Computed values

| Crystal | Space group | Method | Remark | Magnetization M [μB/atom] |
|---|---|---|---|---|
| sillenite-type Bi₁₂TiO₂₀ | - | r2SCAN meta-GGA | - | 0.00 |
| ordered GeTe₀.₂₅S₀.₇₅ | P1̄ | r2SCAN+D4 | - | 0.00 |
| Ba2 Ge1 O5 Pb1 | P2₁ | r2SCAN meta-GGA | - | 0.00 |
| ordered Hf₀.₇₅Ti₀.₂₅O₂ | I4̄2m | r2SCAN+rVV10 | - | 0.00 |
| Ag2 Pd3 | R3̄m | r2SCAN meta-GGA | the magnetic order is undecided | 0.14 |
| Ag1 Ca2 Cu1 | Amm2 | r2SCAN+rVV10 | - | 0.00 |
| Dy1 Sb1 Te3 | R3m | rev-vdW-DF2 | 4f moments left out | 0.00 |
| Bi1 Ga1 O6 Te1 | P312 | r2SCAN meta-GGA | - | 0.00 |
| ordered Mg₀.₂₅Cd₀.₇₅O | Pm3̄m | HSE06 hybrid DFT | - | 0.00 |
| Cd3 Fe1 Hg8 Te12 | P1 | r2SCAN+rVV10 | - | 0.00 |
| ZrRh3Ge2 | Pmc21 | r2SCAN meta-GGA | - | 0.00 |
| Cs6SeCl4 | R-3c | r2SCAN+rVV10 | - | 0.00 |
| Cd1 Cu4 Ho1 | F4̄3m | r2SCAN meta-GGA | 4f moments left out | 0.00 |
| C1 N4 Sc5 | I4/m | r2SCAN meta-GGA | - | 0.00 |
| O3 Sn1 Ta1 | C2 | r2SCAN meta-GGA | - | 0.00 |
| H3 I1 Sr2 | P3̄m1 | r2SCAN meta-GGA | - | 0.00 |